Computed values

compound	space group	case	method	frequency ω at which the normalized cumulative κL reaches 50% [1/cm]	frequency ω at which the normalized cumulative κL reaches 90% [1/cm]
SbBO₃	No. 14	at 600 K	r²SCAN+rVV10	48	400